First-principles data

formula  symmetry  case  method  result
Bi3SbSeTe5  Cm  sheet, layer count 1  PBE+D3(BJ)  average nearest-neighbor distance ⟨dNN⟩ 2.995 Å; distance between the outermost atomic planes 7.628 Å; lattice parameter a 4.284 Å; unit-cell parameter b 7.424 Å
HfNi2Si2 (100)  I4/mmm  t_film = 3.7 Å  PBEsol  average nearest-neighbor distance ⟨dNN⟩ 2.311 Å; distance between the top and bottom atomic planes of the slab 2.380 Å; shortest interatomic distance 2.219 Å
cinnabar HgTe  P3121  (10-10) surface, 14.9 Å film  PBE  average nearest-neighbor distance ⟨dNN⟩ 2.749 Å; distance between the top and bottom atomic planes of the slab 14.58 Å; shortest interatomic distance 2.703 Å
AgCdSb3  I4mm  sheet, N = 2 layers  rVV10  average nearest-neighbor distance ⟨dNN⟩ 2.937 Å; distance between the outermost atomic planes 14.21 Å; average interlayer spacing 8.558 Å
HfNiGe2 (100)  Pmn21  t_film = 3.9 Å  PBEsol  average nearest-neighbor distance ⟨dNN⟩ 2.464 Å; distance between the top and bottom atomic planes of the slab 2.931 Å; shortest interatomic distance 2.405 Å
ZrTa (010)  Cmmm  t_film = 14.3 Å  PBEsol  average nearest-neighbor distance ⟨dNN⟩ 2.854 Å; distance between the top and bottom atomic planes of the slab 12.28 Å; shortest interatomic distance 2.700 Å
half-Heusler TiNiSi (110)  -  t_film = 9.8 Å  PBEsol  average nearest-neighbor distance ⟨dNN⟩ 2.328 Å; distance between the top and bottom atomic planes of the slab 7.800 Å; shortest interatomic distance 2.284 Å
MnCuZn2 (110)  P4/mmm  t_film = 3.8 Å  PBE  average nearest-neighbor distance ⟨dNN⟩ 2.598 Å; distance between the top and bottom atomic planes of the slab 1.951 Å; shortest interatomic distance 2.567 Å
Sn3SeTe2 (10-10)  P-3m1  t_film = 15.1 Å  PBEsol  average nearest-neighbor distance ⟨dNN⟩ 2.938 Å; distance between the top and bottom atomic planes of the slab 13.98 Å; shortest interatomic distance 2.787 Å
Hg4ZnSe5  R3m  (11-20) surface, 4.3 Å film  PBEsol  average nearest-neighbor distance ⟨dNN⟩ 2.516 Å; distance between the top and bottom atomic planes of the slab 2.683 Å; shortest interatomic distance 2.367 Å
CoAgCu2 (110)  P4/mmm  t_film = 5.7 Å  PBE  average nearest-neighbor distance ⟨dNN⟩ 2.528 Å; distance between the top and bottom atomic planes of the slab 4.251 Å; shortest interatomic distance 2.433 Å
3R-MoTe2  -  sheet, layer count 1  rev-vdW-DF2  average nearest-neighbor distance ⟨dNN⟩ 2.736 Å; distance between the outermost atomic planes 3.632 Å; lattice parameter a 3.544 Å